CaMgS2 (space group Pmmn) by DFT-r2SCAN => bulk modulus 60 GPa
AlAuLa (space group C2/m, monoclinic) by DFT-r2SCAN => bulk modulus 66 GPa